Calculated properties

Q: What does PBE+D3(BJ) give for KAgGeO3 (space group C2/c) (remark: doubtful: it includes the strain energy of another functional's geometry)?
A: The formation energy from the elements is -1.29 eV/atom.

Q: What does DFT (r2SCAN) give for Ga substituting for Zn (site 1 of 2) in 4H-ZnS (space group P63mc) (1 in 16)?
A: The ΔE_sub is 1.94 eV.

Task: estimate the DFT (PBE) result for the (100) YSc₂InN₄ surface (space group I4̄m2, #119) (d_slab = 9.3 Å) (remark: doubtful: it includes the strain energy of another functional's geometry).
Answer: surface energy σ 0.85 J/m2

Task: estimate the PET-OMat-S (machine-learned potential) result for Inᵢ⁰ in cubic InN (In-rich limit, 32-atom supercell).
Answer: E_f 5.91 eV